[harmonic transition-state theory on rev-vdW-DF2] the reaction AlBr* → Al* + Br* on Mo(321) (remark: this method missed its lab check on barriers): log10 of the forward rate constant in s⁻¹ at 200 °C = 11.5, log10 of the forward rate constant in s⁻¹ at 300 °C = 11.6, log10 of the forward rate constant in s⁻¹ at 400 °C = 11.7, log10(k_rev/s⁻¹) at 300 °C, per site at unit coverages = 8.0, log10 γ at 300 °C, γ = reaction probability per gas-surface collision = 0.0
[r2SCAN+rVV10] Sn(NMe2)4 adsorbed on chlorinated monoclinic HfO2(-111), with 2.3 terminal Cl and 6.9 bridging Cl per nm², adsorbed without dissociation, 0.76/nm² (remark: not checked against measurements): energy of adsorption, negative when adsorption is favorable = -0.69 eV
[HSE06-D3(BJ)//r2SCAN+rVV10] Si0.5Ge0.5(100), with OH on each dimer's Si and H on its Ge, on alternate sides of the row, etch step (*Ge)(*GeH)(*Si)Si(OH) + HBr(g) → (*Ge)(*GeH)SiBr(OH) + *SiH (HBr breaking the Si-Si back bond), at the Si that starts bonded to O at 1.66, Si at 2.36, Ge at 2.40 and Ge at 2.47 Å, whose 2.36 Å bond breaks, 1.22 nm² cell (remark: not checked against measurements; one random arrangement of the alloy): energy change on adsorption of the intact reactant (negative if bound) = -0.50 eV
[r2SCAN+rVV10] tetragonal (P42/nmc) HfO2 doped with 50 at.% Zr (cation basis), stress-free, Hf16Zr16O64 SQS supercell, one configuration: cell volume divided by the number of cation sites = 33.27 Å^3
[DFT (r2SCAN)] the Σ29 (730)[001] symmetric tilt grain boundary in bcc Ta (remark: not checked against measurements): work of separation, W_sep = 3.83 J m-2
[DFT-PBEsol] C49 TiSi2 (Cmcm) (remark: not checked against measurements): Fermi surface area (both spin channels included) = 14.4 Å⁻², mean Fermi velocity v_F = 4.98 ×10⁵ m/s, density of states at the Fermi level = 0.266 states/(eV atom)
[DFT-PBEsol] Lu-doped rutile TiO2 with 2 Lu replacing Ti and 1 O vacancy per 8 formula units, lowest-energy config. found, stress = 0, s.g. Imm2, ideal-rutile axes a ≤ b (remark: not checked against measurements): cell parameter a = 4.705 angstrom, unit cell parameter b = 4.705 angstrom, c = 3.096 angstrom, volume per f.u. = 34.14 Å^3, greatest deviation of any interaxial angle from 90° = 5.1 °
[r2SCAN with semicore states] amorphous indium gallium zinc oxide with an atomic ratio of In:Ga:Zn = 1:1:2, O atom (bonded to 2 In and 2 Zn at 1.93 to 2.22 Å), defect-free quenched configuration #2 (remark: such values missed their lab check; a learned potential made the glass): C_Q(¹⁷O) = -1.49 MHz
[DFT (LDA)] rutile TiO2 supercell (8 formula units) with 1 Hf substituting for Ti, (101) layer strained to match IrO2 in plane, space group P-1, indexed on the ideal rutile cell (remark: the same calculation in r2SCAN+rVV10 missed its lab check; for one orientation of the dopants; r2SCAN+rVV10 missed a lab check of how strain shifts anatase's soft mode; undoped rutile TiO2 comes out much too soft): a-axis soft-mode frequency = 41 cm-1, soft-mode frequency (E ∥ b) = 41 cm-1, frequency of the c-polarised soft phonon = 41 cm-1, soft-mode share of the a-axis lattice permittivity = 0.59, fractional soft-mode contribution to ε_ion along b = 0.48, relative weight of the soft mode in the phonon part of the permittivity (E ∥ c) = 0.17
[transition-state theory with Eckart tunneling on r2SCAN-D4//ωB97X-D3(BJ)] gas-phase reaction H2O + cyclo[OSiH2OSiH2OSiH2OSiH2] → HOSiH2OSiH2OSiH2OSiH2OH, second reactant: a molecular model of a siloxane ring of four Si; surface modeled: silica (remark: not checked against measurements): log10 k at 100 °C (high-pressure limit, k in cm³ molecule⁻¹ s⁻¹) = -27.7, log10 k at 200 °C (high-pressure limit, k in cm³ molecule⁻¹ s⁻¹) = -24.7, log10 k at 300 °C (high-pressure limit, k in cm³ molecule⁻¹ s⁻¹) = -22.7, log10 k at 400 °C (high-pressure limit, k in cm³ molecule⁻¹ s⁻¹) = -21.2
[r2SCAN-D4//ωB97X-D3(BJ)] gas-phase dissociative electron attachment e⁻ + SiMe3(NH2) → SiMe2(NH2)⁻ + CH3 (remark: not checked against measurements): thermochemical threshold at 0 K = 2.99 eV
[rev-vdW-DF2] Ru in place of one Si atom in the top plane of the Si-terminated tetragonal MoSi2(112) surface, Ru relaxes off the site (remark: this method missed its lab check on pure metals): energy to replace one silicon atom with ruthenium using the elemental solids as reservoirs = 1.46 eV, E_segr from a like site at 4.4 Å depth to this site (negative if exothermic) = -1.07 eV
[ωB97M-V//r2SCAN+rVV10] (101) surface of α-cristobalite SiO2 with 4.9 F/nm², etch step (*O)3SiF + CF3(g) → (*O)2SiF• + *OCF3 (CF3• breaking the Si-O back bond, from the O side), surface area of 1.63 nm² per cell (remark: r2SCAN+rVV10 missed its lab check on barriers; other bonds change too; semilocal DFT tends to lower or remove radicals' barriers): reverse activation barrier, E_a,rev = 2.53 eV
[HSE06 on r2SCAN geometries] amorphous InGaZnO4 quenched at 3 K/ps, O atom (neighbours Ga at 1.88 Å (which has 4 O), In at 2.19 Å (7 O), In at 2.19 Å (6 O); 3.26 Å from the defect) at an O vacancy holding one H (charge +1; as H on metal; the missing O was bonded to 2 Ga and 1 Zn; nearest metals Ga at 1.7 Å, Zn at 1.8 Å, Ga at 2.1 Å, Zn at 3.6 Å and In at 3.6 Å) (remark: such values missed their lab check; a learned potential made the glass; includes a lasting rearrangement of the glass): C_Q(¹⁷O) = 1.96 MHz, asymmetry η_Q of the quadrupole coupling tensor = 0.63
[a mean-field microkinetic model on r2SCAN+rVV10//rev-vdW-DF2 (worse than guessing on published processes)] thermal ALD of Ru on Ru(0001) from Ru(cymene)(tmm), then O2, then H2, doses: 10 Pa for 2 s then 100 Pa for 10 s then 100 Pa for 10 s, with 5 s purges, cymene: p-cymene, tmm: trimethylenemethane (remark: this model missed its lab check; the model has no sink for the precursor's carbon, so any that stays limits growth; no sign that the precursor is stable): upper bound of the ALD temperature window, 50–400 °C scan = 400 °C
[PBEsol on HSE06 geometries] diamond cubic elemental silicon, vacancy-As pair (VSi–AsSi), charge 0, spin 1/2, about Cs symmetry, nucleus: Si with 3 Si at 2.36 to 2.49 Å, 3.66 Å from the atom with the most spin, mean of 2 alike: ∫(ρ↑ − ρ↓) dV over the atom's Voronoi cell = 0.029 electrons
[optB88-vdW on rev-vdW-DF2 geometries] (111) face of bare copper, ordered monolayer of the phosphonic acid C8H19O3P (R-PO(OH)2 → RPO3H* + ½ H2, R = octyl), areal density 4.55 nm⁻², 1-molecule supercell (remark: not checked against measurements; noisy by about 0.05 eV): bare-substrate work function = 5.06 eV
[DFT (r2SCAN)] near-interfacial nitrogen vacancy in the Si3N4/Si(001) system, Δz = 0.1 Å into Si from interface 1, site with coordination 3 (all Si) (remark: one site in one model; the same calculation in HSE06 missed its lab check): energy of the +1/0 charge transition level above the valence-band maximum of silicon = 0.10 eV, energy of the 0/-1 charge transition level above the valence-band maximum of silicon = 0.55 eV
[LDA on r2SCAN+rVV10 geometries] a shorted capacitor of wurtzite Al0.67Sc0.33N (0001) between Al(111) electrodes, 8 cation planes thick, ordered alloy with zigzag chains of the rarer cation, fcc Al strained to fit the film, abrupt single-domain model, with 1 N added for each outermost cation at its top interface (remark: not checked against measurements; an electrode reconstructed; a band edge is near the Fermi level in r2SCAN+rVV10, so carriers may spill into the film; such voltages were far off in lab checks, mostly with the wrong sign): V_bi at D = 0 (top electron barrier minus bottom) = -0.09 V
[r2SCAN+rVV10] (10-10)-cut slab of B4 (wurtzite, P63mc) GaN with 2 cationic layers and vacuum on both sides, adsorbate-free (remark: not checked against measurements; the film left that phase as it relaxed, and what it became depends on the search; the k-mesh can miss a band edge): average ionization potential of the two surfaces = 5.96 eV, EA (average of both surfaces) = 3.43 eV, calculated bandgap energy (counting any surface states) = 2.53 eV
[B3LYP-D4/C-PCM] fourth transition state in the aqueous cleavage of the Si-N bond of Si(NH2)2-NH in the ring Si(NH2)2NH(SiH2NH) (a cluster model of silicon nitride) by acid hydrolysis with H3O⁺, 3 further explicit waters, etchant at 1 mol/L, associative path; at this point: 2 H transfers: Si–N distance to the leaving group = 1.929 angstrom, imaginary frequency magnitude = 896 cm-1
[r2SCAN+rVV10] W/1H-MoSe2 free-standing monolayer with a four-Se vacancy cluster made of two adjacent empty columns (one W atom), in its most strongly bound position (remark: a lower state that displaces an atom of the sheet isn't counted): out-of-plane distance from the centre plane of the sheet = 0.12 angstrom, net atomic charge of W from Bader analysis = 0.82 e, Hirshfeld moment on W = 0.00 μ_B, total spin moment of the cell = 0 μ_B, nearest-neighbour W–Mo distance = 2.45 angstrom, nearest-neighbour W–Se distance = 2.52 angstrom
[r2SCAN+rVV10] free-standing (101) slab of tetragonal (P42/nmc) ZrO2 with 5 cation layers, hkl in the 3.6 × 3.6 × 5.2 Å cell setting, 2 H2O/45 Å² adsorbed on each face (remark: the same calculation in HSE06 missed its lab check; sensitive to the arrangement of H; the k-mesh can miss a band edge): ionisation potential from the bulk valence band maximum averaged over the two faces = 6.97 eV
[ωB97M-V/SMD//B3LYP-D4] the intermediate in the aqueous cleavage of the Si-O bond of Si(OH)3-OSiH3 (a cluster model of SiO2) by acid hydrolysis with H3O⁺, no further explicit waters, etchant at 1 mol/L, associative path; at this point: adduct: Si–O(leaving group) Wiberg bond index = 0.38, intrinsic atomic orbital (IAO) charge on the Si center = 1.92 e, IAO charge on the leaving O = -0.80 e